{"compound": "Pt3Te5Se", "space_group": "R3", "method": "SevenNet-l3i5 (machine-learned potential)", "remark": "doubtful: it includes the strain energy of another functional's geometry", "ΔH_mix relative to PtSe2 (P-3m1) and PtTe2 (P-3m1) [meV/atom]": 8.497}